Calculated properties

Task: estimate the PBEsol+D3 result for CsH$_2$I (space group Pmmn) (remark: without LO-TO splitting).
Answer: highest optical phonon frequency at Γ 4083 cm-1

Task: estimate the DFT (LDA) result for CdP$_4$STl$_4$ (space group R3m) (P = 1.5 GPa).
Answer: atomic volume 25.7 Å³/atom

Q: What does MACE-MPA-0+D3(BJ) (machine-learned potential) give for AlCOY (space group P6$_3$mc)?
A: The enthalpy of formation is -1.77 eV per atom.

Task: estimate the DFT (PBEsol) result for Ag$_3$HfTi$_2$Zr$_6$ (space group Cmmm).
Answer: bulk modulus B$_0$ 112 GPa